Simulation summary

β-gallium(III) oxide, beryllium substitutional on gallium adjacent to an indium substitutional on gallium, charge -1, on the Ga site with 4 O at 1.84 to 1.87 Å and the Ga site with 6 O at 1.94 to 2.07 Å; DFT (r2SCAN); QTAIM charge of a single Ga atom 4.2 Å away from the defect centre: 2.00 e
4H-SiC (space group P63mc), P on Si's site next to Ti on Si's site, 4H polytype, charge 0, spin 1/2, on the quasi-cubic site of Si and the quasi-cubic site of Si, about C1 symmetry, nucleus: Si with 4 C at 1.84 to 1.89 Å, 3.09 Å from the atom with the most spin; hybrid DFT (HSE06) (remark: the isotropic part lacks core polarization); Si-29 contact hyperfine constant: -24.5 MHz; axial component b of the ²⁹Si hyperfine tensor (A∥ = a + 2b): -1.78 MHz
polar orthorhombic (Pca21) Hf0.5Zr0.5O2 with Al on 3.12% of the cation sites and P on 3.12% of the cation sites, stress-free, one quasi-random Hf15Zr15AlPO64 cell; DFT (r2SCAN) (remark: not checked against measurements); calculated electronic band gap (counting any defect levels): 4.37 eV
indium arsenide, chromium substitutional on indium, charge +1, 2 unpaired electrons, no free-carrier scattering, 1e20 defects/cm³; r²SCAN + T-matrix and Boltzmann transport (remark: this method missed its lab check on dopants that give free carriers; the defect's scattering is probably a little low; leaves out scattering by the defect's spin or reorientation; the host's gap nearly or wholly closes in this functional); mean phonon relaxation rate due to defect scattering at 0.5 THz: 0.12 ns⁻¹; mean phonon relaxation rate due to defect scattering at 1 THz: 3.4 ns⁻¹; mean phonon relaxation rate due to defect scattering at 1.5 THz: 24 ns⁻¹; mean phonon relaxation rate due to defect scattering at 2 THz: 69 ns⁻¹
the reaction AlCl3* → AlCl2* + Cl* on Al-terminated RuAl(100) precovered with 5.6 Cl per nm², 1.07 nm² cell; harmonic transition-state theory on RPBE//rev-vdW-DF2 (remark: the saddle has no imaginary mode on a rigid slab; the search may have missed a lower arrangement of the layer; any barrier to entering the layer is left out; may be too fast, as any rise to the separated fragments isn't counted); log₁₀ of the reaction probability per gas-surface collision at 300 °C, without blocking by the layer: -6.3
protolytic equilibrium [B(H2PO4)(OH)2] ⇌ [B(HPO4)(OH)2]⁻ + H⁺ in aqueous medium, ligand, in any protonation state: phosphate; ωB97M-V/SMD//B3LYP-D4 with no outer waters and a literature proton hydration energy (remark: this method missed its lab check; the method's mean absolute error on like measurements is 4.1 log units); acid ionization constant (pK_a) at 25 °C: -2.2; ΔG°_rxn(25 °C): -12.5 kJ mol⁻¹
a-InGaO (In:Ga = 3:1), O atom (bonded to 3 In; 3.12 Å from the defect) at an O vacancy holding one H (charge -1; as H on metal; the missing O was bonded to 4 In; nearest metals In at 2.0 Å, In at 2.3 Å, In at 2.3 Å, In at 2.3 Å and In at 3.6 Å); HSE06 on r²SCAN geometries (remark: such values missed their lab check; a learned potential made the glass; it may ionize in a larger cell; metals trap two of the electrons, and in HSE06 such forms are almost never as stable as charge +1); ¹⁷O quadrupole coupling constant (C_Q): 4.75 MHz
polar orthorhombic (Pca21) HfO2 with Y on 3.12% of the cation sites and P on 3.12% of the cation sites, stress-free, one quasi-random Hf30YPO64 cell, single domain, axis 1 the long one and 3 along the polarization as counted from fluorite; hybrid DFT (HSE06) (remark: not checked against measurements); e33: -1.17 C m⁻²; e31: -2.03 C m⁻²; e32: -1.50 C m⁻²; e15: -0.29 C m⁻²; e24: 0.51 C m⁻²
zirconium disulfide (space group P-3m1), 1T polytype, in shear on (0001) along [2-1-10], other stresses relaxed; r²SCAN+rVV10 (remark: the indices depend on the axes' setting, which may be turned 180° about c from the usual one); change in volume when sheared to 1.4% strain: 0.0 %; change in volume when sheared to 3.5% strain: 0.3 %; change in volume when sheared to 5.2% strain: 0.5 %; change in volume when sheared to 6.1% strain: 0.7 %; change in volume when sheared to 7% strain: 0.9 %; change in volume when sheared to 8.7% strain: 1.3 %
silicon, gallium substitutional adjacent to interstitial chromium, charge +1, spin 2, about Cs symmetry, nucleus: Si with 4 Si at 2.33 to 2.36 Å, 4.88 Å from the atom with the most spin; hybrid DFT (HSE06) (remark: the isotropic part lacks core polarization); smallest-magnitude principal value of the ²⁹Si hyperfine tensor: -5.73 MHz; middle principal silicon-29 HFC value by magnitude: -5.73 MHz; silicon-29 hyperfine interaction along the principal axis of strongest coupling: -7.80 MHz
titanium (space group P63/mmc), Pb replacing Ti at the I2 fault, (0001) plane,; DFT (r2SCAN) (remark: this method missed its lab check; this method probably overstates the magnetism); change in fault energy per 1% of sites, estimated for a dilute random solid solution: -38.8 mJ/m²
transition state of the gas-phase silylation Rh(Me-amd)(CO)2 + Si2H6 → Rh(SiH3)(CO)2 + SiH3N(C(CH3)(NCH3))(CH3), singlet path, step 2 of 2; Me-amd: N,N'-dimethylacetamidinate; ωB97X-D3(BJ); r(Rh–N) of the scissile bond: 2.20 Å; MBO(Rh–N) for the bond broken during the reaction: 0.62; interatomic distance for the Si–Si bond that undergoes cleavage: 3.25 Å; Mayer bond index of the scissile Si–Si bond: 0.05; Rh–Si distance (bond formed in the reaction): 2.32 Å; Mayer bond index of the Rh-Si bond that the reaction creates: 0.92
hafnia (space group Pca21), nitrogen substitutional on oxygen adjacent to a tantalum substitutional on hafnium, charge +2, at a 3-fold site of O, C1 symmetry, local vibrational mode: the only one; DFT (r2SCAN) (remark: may lie within the host's longitudinal optical band); fraction of the mode's kinetic energy localized on the defect's N atom: 0.42; modal KE fraction (O neighbour, 1.55 Å from defect N): 0.34
monoclinic ZrO2 (space group P21/c), Al on Zr's site next to Ga on Zr's site, charge -1, spin 1/2, about C1 symmetry; r²SCAN on HSE06 geometries (remark: this charge is never the stable one); sum of Al atomic spin populations: -0.01 electrons; sum of Ga atomic spin populations: 0.00 electrons; sum of O atomic spin populations: 1.03 electrons; sum of Zr atomic spin populations: -0.01 electrons
one Sb adatom at the A step of Ru(0001), the step with a square microfacet; transition-state theory on r²SCAN+rVV10 with PBEsol's prefactor (remark: this method missed its lab check on barriers; the slab's magnetism may be an artefact); intralayer hop rate per path on the terrace, 25 °C: 5.9e+08 s⁻¹; intralayer hop rate per path on the terrace, 100 °C: 3e+09 s⁻¹; intralayer hop rate per path on the terrace, 250 °C: 1.9e+10 s⁻¹; intralayer hop rate per path on the terrace, 400 °C: 5.3e+10 s⁻¹
HfO2/SiO2/Si0.75Ge0.25(001) (channel strained to Si), Si atom (bonded to 1 H at 1.47 Å, 2 Si at 2.34 to 2.35 Å and 1 Ge at 2.38 Å; bonded to the added H; 4.6 Å into the Si0.75Ge0.25 from the Si0.75Ge0.25/SiO2 interface at the channel's upper face) at a Si vacancy with added 4 H (charge 0; 3.0 Å into the Si0.75Ge0.25 from the Si0.75Ge0.25/SiO2 interface at the channel's upper face) in a stack; hybrid DFT (HSE06) (remark: one small model of the interface; the alloy is an ordered stand-in); IAO atomic charge of silicon in the electronic ground state: 0.13 e
amorphous In-Ga oxide (In:Ga = 2:1), O atom (neighbours Ga at 1.90 Å (which has 3 O), In at 2.19 Å (6 O), In at 2.30 Å (6 O), In at 2.34 Å (5 O); 2.59 Å from the defect) at an O vacancy holding one H (charge +1; as H on metal; the missing O was bonded to 2 In and 1 Ga; nearest metals Ga at 1.9 Å, In at 2.1 Å, In at 2.2 Å, In at 3.4 Å and In at 3.6 Å); r²SCAN ΔSCF (remark: not checked against measurements; a learned potential made the glass; without the cell's charged background, about 0.2 eV higher per unit of positive charge); O 1s core-level binding energy shift relative to the O average in the defect-free film: 0.59 eV
clean C54-TiSi2(001) slab, surface Si atom (bonded to 2 Si and 4 Ti, and to Ge of the adsorbate; level with the adsorbate-free surface's top heavy atom; one of 2 alike) beside reacted GeCl4 (split into Ge (on Si) and 4 × Cl (on Ti)), coverage 0.64 per nm²; r²SCAN+rVV10 (remark: the thin slab distorts; the surface is metastable, as it has a lower form; other products may be lower); min. Si-Si bond distance: 2.52 Å; upper end of the Si–Si bond-length range: 2.59 Å; shortest Si-Ti bond distance: 2.59 Å; longest Si-Ti bond distance: 2.93 Å; length of the Si-Ge bond to the adsorbed species: 2.48 Å
ALD surface step MoOCl3* + Al* → MoOCl2* + AlCl* on Mo(110) with 14.3 nm⁻² of preadsorbed Al, 1.12 nm² cell; rev-vdW-DF2 (remark: this method missed its lab check on clean surfaces' barriers; it may split as it lands); activation barrier with respect to the separately adsorbed reactants: 0.73 eV
In_Hf near the a-HfO2/a-In3GaZn2O8 interface, 0.0 Å into the amorphous In3GaZn2O8 from interface 1, at a site bonded to 6 O; TASK (remark: one site in one model; a metastable level in HSE06; the glass itself may hold the carrier; involves a charge at which the stack's own anions bond to each other; the same calculation in HSE06 missed its lab check); defect level (+1/0) above EV of a-In3GaZn2O8: 0.42 eV
Te-doped GaAlAs2 (P-4m2, 1.56% of As sites substituted, 3.4×10²⁰ cm⁻³), ordered alloy, periodic array of neutral dopants, at the undoped r2SCAN lattice, no spin-orbit coupling; TASK on r²SCAN geometries (remark: the same calculation in HSE06 missed its lab check); optical effective mass for the same electron doping modeled by a rigid Fermi-level shift in the undoped host: 0.281 m_e; unscreened plasma frequency ħω_p (rigid-band model of the undoped host, same electron density): 1.30 eV
adsorbed NiCl2 on NiSi(111) (mixed Ni/Si termination, H precoverage 2.6 nm⁻²), 1.16 nm² cell; optB88-vdW//rev-vdW-DF2 (remark: the same calculation in rev-vdW-DF2 missed its lab check on clean surfaces; the layer rearranges into a higher form than its reference, and a lower one may exist; it may split as it lands); adsorption energy (negative values indicate binding): -3.89 eV; ΔE_ads relative to the clean surface (positive = weaker adsorption): 0.14 eV
hafnium diboride (space group P6/mmm), magnesium diffusion via vacancies, on Hf's site, paired with a vacancy of Hf; DFT (r2SCAN); Bader atomic charge of magnesium in the transition-state configuration: 1.65 e; local magnetic moment on Mg in the transition state: 0 Bohr magnetons; relaxation volume at the saddle point: 2.0 Å³; minimum Mg-B distance at the transition state: 2.34 Å; minimum Mg-Hf distance at the transition state: 2.64 Å
SiF3-N(SiH3)2 + H2O reaction in aqueous solution (Si–N cleavage, silicon nitride cluster model), 1 further explicit water, in pure water, associative path; PBE0-D3(BJ)/SMD//B3LYP-D4 (remark: this method missed its lab check); Gibbs free energy of the reactant complex relative to the separated reactants at 25 °C: 27.4 kJ mol⁻¹; ΔG for forming the first intermediate, an adduct, from the separate reactants at 25 °C: 20.7 kJ mol⁻¹; Gibbs free energy of TS2 (2 H transfers) relative to the separated reactants at 25 °C: 60.4 kJ mol⁻¹; second-intermediate free energy referenced to the free reactants (adduct, 25 °C): 5.1 kJ mol⁻¹; G(TS3, Si-N breaking) − ΣG(isolated reactants) at 25 °C: 12.9 kJ mol⁻¹; relative Gibbs energy of the post-reaction complex (25 °C, separated reactants as zero): -9.1 kJ mol⁻¹